Compound & Space group & System & Functional & Remark & Result \\
\hline
Mo & Im-3m & interstitial N at the ⟨100⟩ edge dislocation, Burgers vector ⟨100⟩, line along ⟨011⟩, glide plane (011), one defect per 8.9 Å of line & RPBE on PBEsol geometries & the same calculation in r2SCAN missed its lab check in other metals & binding energy to the dislocation (positive if they attract) 2.41 eV \\
Si & Fd-3m & interstitial Ti at the 90° Shockley partial, Burgers vector 1/6⟨112⟩, line along ⟨110⟩, glide plane (111), core structure: glide set, with the double-period reconstruction, one defect per 15.4 Å of line & dielectric-dependent r²SCAN hybrid on r²SCAN geometries & the same calculation in r2SCAN missed its lab check & binding energy to the dislocation (positive if they attract, charge +1) 0.42 eV \\
SiC & P63mc, no. 186 & interstitial H at the Si core of the basal 90° Shockley partial, 4H polytype, Burgers vector 1/3⟨1-100⟩, line along ⟨11-20⟩, glide plane (0001), core structure: glide set, with the double-period reconstruction, one defect per 12.3 Å of line & dielectric-dependent r²SCAN hybrid on r²SCAN geometries & the same calculation in r2SCAN missed its lab check in Si & binding energy to the dislocation (positive if they attract, charge +1) 1.51 eV \\
Cu & Fm-3m, no. 225 & Ge on Cu's site at the 1/2⟨110⟩ edge dislocation, slip vector 1/2⟨110⟩ on (111), line sense along ⟨112⟩, one defect per 8.7 Å of dislocation length & GGA-PBEsol & the same calculation in r2SCAN missed its lab check & binding energy to the dislocation (positive if they attract) 0.17 eV \\
GaAs & F-43m, no. 216 & C on As's site at the As core of the Lomer edge dislocation, Burgers vector 1/2⟨110⟩, line along ⟨110⟩, glide plane (001), core structure: 5/7 ring, one defect per 16.0 Å of line & HSE06 on r²SCAN geometries & the same calculation in r2SCAN missed its lab check in Si; includes the potential of a charged line, which depends on the cell; the crystal between the cell's cores is strongly sheared & binding energy to the dislocation (positive if they attract, Fermi level 0.28 eV above the valence band) 1.47 eV; binding energy to the dislocation (positive if they attract, Fermi level 0.69 eV above the valence band) 1.47 eV \\
W & Im-3m, no. 229 & Ta on W's site at the 1/2⟨111⟩ edge dislocation, slip vector 1/2⟨111⟩ on (110), line sense along ⟨112⟩, one defect per 7.7 Å of dislocation length & RPBE on PBEsol geometries & the same calculation in r2SCAN missed its lab check & binding energy to the dislocation (positive if they attract) 0.37 eV \\
Ge & Fd-3m & Sb on Ge's site at the Lomer edge dislocation, Burgers vector 1/2⟨110⟩, line along ⟨110⟩, glide plane (001), core structure: 5/7 ring, one defect per 16.1 Å of line & HSE06 on r²SCAN geometries & the same calculation in r2SCAN missed its lab check in Si; an electronic state is unsure; the crystal between the cell's cores is strongly sheared & binding energy to the dislocation (positive if they attract, charge +1) 0.35 eV \\
GaN & P63mc & Mg on Ga's site at the threading mixed (a+c) dislocation, Burgers vector 1/3⟨11-23⟩, line along [0001], glide plane (1-100), lowest core structure found, one defect per 10.4 Å of line & r2SCAN meta-GGA & this method missed its lab check in Si; may not be converged with the cell's size; an atom probe ranks the edge and mixed cores the other way & binding energy to the dislocation (positive if they attract, charge -1) 0.94 eV; binding energy to the dislocation (positive if they attract, charge 0) 1.65 eV \\